Calculated properties

clean C54-TiSi2(001), C atom (bonded to 3 H and N; C-N 1.46 Å; one of 5 alike) of intact adsorbed SiH(NMe2)3, surface coverage 0.64 nm⁻² | r2SCAN ΔSCF on r2SCAN+rVV10 geometries (remark: its lab check passed, but had no case like this; the thin slab distorts; the surface is metastable, as it has a lower form; the hole is probably overscreened in this small cell) | core-level C 1s binding energy (from the Fermi level, calibrated to one measured line) 286.48 eV